Calculated properties

Task: estimate the derived from AMSET without the carriers' screening of phonons (r2SCAN's bands fitted to HSE06's, with spin-orbit coupling), and from the phonons' Boltzmann equation (r2SCAN+rVV10) result for zinc-blende CdS [F-43m] (temperature: 300).
Answer: p-type zT_max at 900 K with κ_lat extrapolated from 300 K 0.494